Calculated properties

Crystal	Space group	Theory	Largest atomic moment [μB]	Magnetisation [T]	Lead of parallel spins over the best other order [meV per magnetic atom]
Mn24ZrSi7O32F16	Cm	r²SCAN+U	4.23	0.00	-24